Relaxed structures from a DFT study of a Ga vacancy near the interface of HfO2 on GaN(0001)

They can include metastable forms and reference structures, such as a clean host or a free molecule. Learned potentials proposed many of the starting structures, and made any amorphous part.

A periodic cell (Ga149H8Hf72N150O146, charge -1), relaxed in HSE06:
525
Lattice="11.037 11.47 0 -11.92 11.47 0 0.3635 -0.1144 23.3649" pbc="T T T"
N 6.298 11.95 0.044
N 0.674 1.747 0.136
O 2.88 3.776 0.098
N -1.204 7.93 0.086
N -10.486 10.323 0.087
N 0.977 10.37 0.086
N -5.18 11.923 0.109
N -2.969 14.141 0.098
N -6.094 14.914 0.105
N 5.316 14.959 0.119
N -1.663 19.398 0.1
N -2.505 2.694 0.161
N 4.861 6.448 0.218
N -6.612 6.455 0.23
N -4.474 8.676 0.233
N 7.015 8.679 0.194
N -7.319 9.377 0.238
N 4.197 9.432 0.18
N 0.159 13.28 0.231
N 2.129 15.528 0.153
N -0.972 16.268 0.16
N 1.396 18.54 0.201
N -3.444 5.692 0.303
N 1.921 7.422 0.329
N -2.122 11.007 0.289
N 9.354 11.017 0.297
N -8.214 12.464 0.32
N -3.915 17.166 0.292
N 3.226 12.532 0.356
Ga -2.643 9.137 0.685
Ga -8.676 10.633 0.744
Ga 2.805 10.662 0.745
Ga 0.115 19.959 0.704
Ga -3.095 20.614 0.704
Ga -0.678 3.036 0.792
Ga -3.937 3.86 0.816
Ga 4.433 4.629 0.803
Ga -1.57 6.159 0.804
Ga 0.535 8.547 0.786
Ga 5.876 10.12 0.806
Ga -3.416 12.378 0.803
Ga 8.059 12.401 0.778
Ga 4.965 13.177 0.833
Ga -4.342 15.321 0.819
Ga 3.921 16.121 0.78
Ga 0.796 16.783 0.84
Ga -2.099 17.646 0.839
Ga -5.637 10.108 0.857
Ga -11.782 11.503 0.93
Ga -0.313 11.561 0.913
Ga -6.505 13.151 0.867
Ga -1.207 14.49 0.863
Ga -4.825 6.9 0.982
Ga 6.641 6.938 0.956
Ga -7.939 7.664 0.956
Ga 3.585 7.737 1.026
Ga -9.582 13.684 0.96
Ga 1.832 13.764 0.966
N -2.586 9.194 2.706
N 8.897 9.2 2.711
N -8.737 10.722 2.748
N 2.74 10.725 2.745
N 8.042 12.294 2.739
N 0.077 19.922 2.71
N -0.768 3.083 2.756
N -3.9 3.87 2.777
N 4.477 4.621 2.762
N -1.673 6.145 2.755
N 0.497 8.487 2.767
N -5.647 10.022 2.81
N 5.841 10.038 2.78
N -11.833 11.496 2.835
N -0.362 11.499 2.837
N -3.438 12.286 2.763
N -6.524 13.057 2.8
N 4.953 13.065 2.779
N -1.247 14.542 2.83
N -4.329 15.335 2.785
N 4.002 16.098 2.771
N 0.91 16.837 2.799
N -2.138 17.629 2.795
N 1.406 5.382 2.927
N -4.797 6.904 2.881
N 6.685 6.911 2.866
N -7.901 7.674 2.873
N 3.626 7.705 2.92
N -9.61 13.776 2.858
N 1.848 13.787 2.885
Ga 0.525 1.824 3.448
Ga -2.543 2.602 3.382
Ga 2.693 4.147 3.416
Ga -0.312 4.882 3.392
Ga -3.424 5.638 3.429
Ga 1.799 7.142 3.373
Ga -1.25 7.943 3.383
Ga -4.328 8.718 3.41
Ga 7.142 8.726 3.402
Ga -7.416 9.472 3.415
Ga 4.079 9.499 3.434
Ga -10.491 10.205 3.402
Ga 0.981 10.22 3.427
Ga -2.14 10.962 3.394
Ga 9.331 10.975 3.38
Ga -5.193 11.787 3.431
Ga 6.286 11.8 3.41
Ga -8.285 12.49 3.426
Ga 3.19 12.497 3.409
Ga -3.011 14.054 3.44
Ga -6.107 14.846 3.418
Ga 5.362 14.851 3.406
Ga 2.258 15.589 3.444
Ga -0.84 16.331 3.445
Ga -3.892 17.113 3.447
Ga 1.35 18.628 3.418
Ga -1.692 19.424 3.379
Ga -6.576 6.387 3.453
Ga 4.912 6.389 3.462
Ga 0.065 13.278 3.471
N 9.342 10.963 5.341
N 0.512 1.798 5.391
N -2.564 2.564 5.353
N 2.741 4.083 5.402
N -0.395 4.852 5.393
N -3.455 5.63 5.382
N -6.558 6.387 5.397
N 4.931 6.387 5.406
N 1.827 7.18 5.391
N -1.263 7.921 5.358
N -4.335 8.686 5.372
N 7.144 8.69 5.366
N -7.421 9.44 5.37
N 4.065 9.463 5.386
N -10.515 10.194 5.362
N 0.96 10.216 5.386
N -2.14 10.963 5.362
N -5.204 11.744 5.378
N 6.274 11.751 5.36
N -8.296 12.486 5.373
N 3.175 12.494 5.364
N 0.059 13.27 5.415
N -3.012 14.031 5.402
N -6.094 14.807 5.369
N 5.371 14.812 5.362
N 2.267 15.57 5.396
N -0.826 16.324 5.404
N -3.895 17.097 5.399
N 1.374 18.613 5.379
N -1.697 19.391 5.353
Ga 0.07 0.002 5.974
Ga 2.293 2.303 5.978
Ga -0.809 3.083 6.017
Ga -3.888 3.839 5.982
Ga 4.493 4.601 6.003
Ga 1.39 5.375 5.953
Ga -1.688 6.139 6.012
Ga -4.785 6.904 6.006
Ga 6.695 6.911 6.014
Ga -7.891 7.661 5.998
Ga 3.588 7.671 5.991
Ga 0.501 8.424 6.006
Ga -2.575 9.184 6.022
Ga 8.904 9.189 6.008
Ga -5.659 9.953 5.999
Ga 5.826 9.963 5.999
Ga -8.748 10.703 5.992
Ga 2.727 10.712 6.006
Ga -0.378 11.475 6.008
Ga -3.443 12.237 6.021
Ga 8.039 12.247 5.984
Ga -6.53 13.015 5.986
Ga 4.942 13.014 5.973
Ga 1.841 13.764 5.986
Ga -4.335 15.309 6.017
Ga 4.041 16.073 6.001
Ga 0.937 16.835 6.028
Ga -2.133 17.614 6.025
Ga 0.057 19.887 6.01
Ga -1.254 14.546 6.054
N 2.288 2.28 7.927
N 4.505 4.589 7.946
N -5.668 9.932 7.949
N 5.815 9.933 7.95
N -8.753 10.686 7.939
N 11.104 11.457 7.929
N 8.036 12.212 7.941
N -6.524 12.99 7.93
N 4.943 12.984 7.917
N 1.836 13.738 7.934
N 7.15 15.288 7.941
N 4.041 16.054 7.943
N -0.809 3.053 7.995
N 1.381 5.348 7.959
N -1.707 6.127 7.978
N -4.799 6.891 7.972
N 6.695 6.896 7.977
N 3.589 7.646 7.96
N 0.479 8.405 7.975
N -2.583 9.176 7.986
N 8.904 9.172 7.97
N 2.718 10.686 7.954
N -0.382 11.468 7.965
N -3.446 12.214 7.98
N -1.249 14.533 8.031
N -4.333 15.291 7.973
N 0.939 16.812 7.991
N -2.135 17.589 7.988
N 3.14 19.114 7.957
N 0.051 19.86 7.967
Ga 2.734 4.072 8.518
Ga -8.295 12.479 8.521
Ga 3.177 12.473 8.542
Ga 5.372 14.769 8.526
Ga 2.278 15.515 8.546
Ga 0.508 21.653 8.545
Ga 0.534 1.755 8.555
Ga -0.387 4.86 8.601
Ga -3.471 5.611 8.584
Ga 4.916 6.375 8.575
Ga 1.818 7.136 8.573
Ga -4.348 8.679 8.629
Ga 7.14 8.683 8.624
Ga -7.424 9.419 8.59
Ga 4.053 9.42 8.586
Ga 0.941 10.189 8.571
Ga -2.122 10.943 8.646
Ga 9.358 10.945 8.614
Ga -5.222 11.701 8.589
Ga 6.265 11.709 8.561
Ga 0.089 13.23 8.609
Ga -3.032 13.996 8.604
Ga 8.451 13.986 8.568
Ga -6.109 14.771 8.564
Ga -3.904 17.083 8.599
Ga 4.462 17.841 8.584
Ga 1.386 18.599 8.606
Ga -1.715 19.367 8.645
Ga -1.28 7.898 8.65
Ga -0.823 16.332 8.661
N -8.279 12.47 10.446
N 0.562 1.736 10.524
N 2.77 4.044 10.467
N -3.504 5.59 10.541
N 4.893 6.362 10.533
N -7.432 9.411 10.546
N 4.046 9.4 10.546
N 0.937 10.175 10.511
N -5.221 11.677 10.536
N 6.273 11.688 10.505
N 3.199 12.443 10.471
N 8.443 13.944 10.545
N 5.374 14.749 10.454
N -6.116 14.751 10.506
N 2.293 15.456 10.479
N 4.425 17.822 10.544
N 0.51 21.634 10.476
N -0.406 4.842 10.611
N 1.792 7.109 10.56
N -1.294 7.878 10.619
N -4.364 8.679 10.582
N 7.127 8.687 10.581
N -2.104 10.936 10.612
N 9.38 10.933 10.578
N 0.107 13.218 10.588
N -3.048 13.969 10.58
N -3.924 17.067 10.551
N 1.371 18.568 10.576
N -1.721 19.345 10.605
N -0.819 16.321 10.674
Ga 2.35 2.262 11.043
Ga -0.8 3.008 11.025
Ga 4.521 4.569 11.13
Ga 1.425 5.272 11.063
Ga -4.828 6.896 11.119
Ga 6.675 6.896 11.116
Ga 0.472 8.425 11.138
Ga -8.765 10.703 11.057
Ga 2.707 10.677 11.09
Ga -6.532 12.965 11.142
Ga 4.961 12.978 11.105
Ga 1.916 13.69 11.145
Ga -1.257 14.493 11.087
Ga -4.379 15.281 11.106
Ga 7.115 15.253 11.05
Ga 4.034 15.999 11.093
Ga 0.047 19.887 11.124
Ga 3.56 7.63 11.161
Ga 5.788 9.964 11.219
Ga 11.15 11.41 11.199
Ga -3.479 12.146 11.173
Ga 8.009 12.127 11.173
Ga 1.034 16.73 11.155
Ga 3.126 19.123 11.195
Ga -1.783 6.115 11.308
Ga -2.606 9.158 11.342
Ga 8.896 9.16 11.329
Ga -5.699 9.939 11.273
Ga -0.339 11.423 11.264
Ga -2.207 17.597 11.331
O 2.433 2.366 12.948
O -0.849 2.66 12.852
O 1.857 5.151 12.888
H 8.892 9.243 12.879
H -2.656 9.256 12.9
O 2.584 10.787 12.916
O -8.927 10.947 12.851
O -6.587 12.804 12.942
O 4.966 12.815 12.906
O -1.38 14.205 12.934
O 7.136 15.144 12.941
O 4.217 15.67 12.895
O 1.641 16.693 12.929
O -5.103 6.88 12.955
O 6.398 6.871 12.952
O 3.427 7.698 13.04
O 0.639 8.526 13.027
O 2.047 13.526 13.04
O -4.447 15.225 12.982
O -7.217 15.932 13.041
O 0.229 19.981 12.992
O -2.164 6.191 13.105
O -5.784 9.926 13.145
O 5.666 10.023 13.095
O -11.542 11.378 13.066
O -0.058 11.456 13.128
O 7.904 12.016 13.112
O -3.62 12.08 13.086
O -2.616 17.693 13.125
O 2.97 19.339 13.075
Hf 1.523 6.94 13.902
Hf -3.164 13.942 13.924
Hf 8.421 13.878 13.865
Hf 1.157 18.39 13.891
Hf 0.613 1.708 13.957
Hf 5.226 8.202 14.017
Hf 3.525 12.226 14.007
Hf 0.164 13.34 14.002
Hf 5.877 16.515 13.968
Hf 3.069 3.971 14.11
Hf -6.336 8.009 14.215
Hf -7.906 12.111 14.172
Hf -5.537 16.642 14.192
Hf -10.182 10.046 14.324
Hf 1.197 10.078 14.418
Hf -4.528 11.005 14.609
Hf 3.042 15.687 14.552
O 4.24 17.53 14.613
Hf 7.018 11.007 14.727
O -0.426 17.364 14.723
O 7.005 8.922 14.844
O -0.038 5.969 14.887
Hf -2.113 6.043 15.041
O 4.97 6.401 14.985
O 1.05 14.894 14.971
Hf -2.401 17.531 15.045
O -2.088 3.925 15.06
O -4.653 8.94 15.062
O -8.299 10.262 15.122
O -9.915 12.173 15.097
O -2.937 15.521 15.125
O -0.979 1.531 15.223
O 1.36 3.225 15.154
O 2.537 5.633 15.306
O 2.886 10.69 15.34
O -1.589 13.259 15.345
O 5.069 15.223 15.339
O 1.784 8.123 15.446
O 5.188 11.823 15.427
O -7.906 13.897 15.367
O 2.014 17.3 15.443
O -4.163 5.897 15.471
O 0.802 12.179 15.496
O -4.229 13.093 15.494
O 7.398 13.178 15.54
O 3.259 13.631 15.548
O 1.03 19.665 15.48
O -6.315 11.73 15.553
O -4.364 17.743 15.725
O -0.212 9.811 15.802
O -2.884 10.716 15.837
O -5.805 15.462 15.777
O -0.48 21.605 15.814
O 4.415 8.65 15.889
O 8.634 10.582 15.917
O -1.962 7.764 16.178
O -7.133 8.261 16.188
Hf 0.336 16.262 16.323
O -2.159 19.269 16.313
Hf 0.786 4.812 16.384
Hf 3.618 6.921 16.504
Hf 7.8 8.572 16.636
Hf -0.94 11.566 16.639
Hf 5.307 13.627 16.62
Hf -3.541 8.957 16.73
Hf 10.263 11.552 16.679
Hf -5.804 13.588 16.675
Hf -2.387 2.995 16.888
Hf -7.256 10.236 16.881
Hf 4.231 10.503 16.857
Hf -9.335 13.473 16.885
Hf -2.428 14.472 16.944
O -1.729 16.493 16.937
O 6.344 10.082 16.993
Hf 2.621 18.439 17.044
O -2.455 5.151 17.106
O -5.24 10.131 17.218
Hf 1.887 13.511 17.183
O 2.112 15.671 17.233
Hf -0.349 19.979 17.17
O 2.394 4.053 17.29
O 4.718 5.43 17.281
Hf -0.15 8.378 17.334
O -0.239 14.578 17.334
O 4.282 17.201 17.355
O -0.448 3.697 17.481
O 6.745 14.803 17.451
Hf -5.211 16.752 17.505
O 0.346 17.93 17.508
O 0.857 1.324 17.581
Hf -4.636 5.456 17.592
O 0.205 6.305 17.609
O -4.323 14.803 17.625
O -8.373 11.815 17.67
O 2.968 11.847 17.849
O -4.42 7.462 17.886
O 1.709 20.245 17.874
O 6.715 7.384 17.951
O 0.462 12.273 17.988
O -2.054 12.786 18.025
O 9.305 12.838 17.972
O 1.57 8.888 18.08
O -1.046 10.075 18.116
O 3.899 14.113 18.142
O 5.456 12.071 18.169
O -1.256 21.606 18.157
O -7.793 14.116 18.326
O -5.802 12.394 18.38
O 3.059 6.685 18.501
O 8.187 9.362 18.629
O 4.399 9.506 18.641
Hf -1.384 5.489 18.784
O -3.341 9.557 18.776
Hf 3.387 16.04 18.832
Hf -1.485 17.209 18.845
O -3.456 17.336 18.756
Hf 3.604 4.638 18.874
O -7.06 9.833 18.919
O -1.398 7.575 19.09
Hf 6.345 10.352 19.055
O 2.63 18.03 19.113
O -1.178 19.178 19.126
Hf -0.043 2.34 19.182
O -3.374 5.664 19.246
Hf -5.096 10.535 19.232
Hf -0.435 13.596 19.267
O 5.367 16.13 19.285
O -6.189 16.203 19.348
O 1.551 14.337 19.392
O -1.728 15.241 19.458
O 1.649 3.528 19.598
O -1.611 3.602 19.584
Hf 2.805 8.537 19.555
Hf -7.588 12.458 19.623
Hf 3.834 12.385 19.672
Hf -3.586 7.589 19.811
Hf -8.603 8.793 19.756
Hf -4.165 18.972 19.803
Hf 9.645 10.371 19.869
Hf -1.809 10.374 19.963
O -0.072 0.517 20.17
O 7.893 11.486 20.289
O 6.333 8.821 20.445
O 2.586 10.429 20.398
O -9.105 10.601 20.392
O -5.063 8.879 20.491
O -3.548 11.604 20.463
O -0.575 11.934 20.484
O 5.293 11.33 20.63
O 1.303 7.464 20.724
O -6.177 11.468 20.804
O 5.045 13.78 20.755
O -6.416 13.891 20.815
O -0.121 9.606 20.922
O 0.978 19.297 20.936
O -2.876 20.092 20.918
O 3.478 4.733 21.007
O -1.458 5.8 20.987
O -9.15 12.977 21.022
O 3.449 16.041 20.997
O 0.877 16.534 21.015
O -1.861 17.383 21.002
O 3.903 7.602 21.107
O -7.456 7.827 21.148
O -2.417 8.723 21.116
O 2.388 12.81 21.217
O -3.962 14.873 21.213
Hf -5.759 15.764 21.224
Hf 5.667 15.755 21.19
O -5.102 17.84 21.247
O -0.788 21.315 21.219
O -0.038 2.716 21.301
O -4.7 6.395 21.311
Hf -0.645 7.653 21.302
O -0.385 14.266 21.302
O 7.398 14.658 21.278
Hf -1.027 19.284 21.304
Hf 6.639 12.635 21.397
Hf 1.118 11.111 21.464
Hf -10.495 11.395 21.5
Hf -4.803 12.749 21.519
Hf 1.577 14.703 21.546
Hf 2.252 17.796 21.545
Hf 1.934 3.339 21.62
Hf -1.637 3.828 21.648
Hf -1.93 15.427 21.63
Hf 2.376 6.33 21.994
Hf -5.714 7.994 22.135
Hf 5.568 7.97 22.081
N 0.872 5.056 22.416
H 9.794 10.898 22.65
H -1.714 10.98 22.644
H -3.218 5.8 22.678
H -7.894 12.481 22.675
H 3.497 12.518 22.709
H -3.68 17.271 22.667
N -0.246 4.646 23.219
